Simulation summary

When Sn$_2$AuCu$_5$ (Amm2) is calculated with PBEsol (remark: doubtful: it includes the strain energy of another functional's geometry), the formation energy is 0.0 eV per atom.

We ran PET-MAD-S 1.6 (machine-learned potential) on ordered TiGa$_{0.5}$Al$_{0.5}$ (Pmmm) and found that its formation energy is -0.5 eV per atom.

We ran PBEsol on MoW$_2$Si$_6$ (C222) and found that its formation energy is -0.4 eV per atom.

We ran PET-OMat-S (machine-learned potential) on ZnHg$_3$MgTe$_5$ (Imm2) and found that its formation energy is -0.4 eV per atom.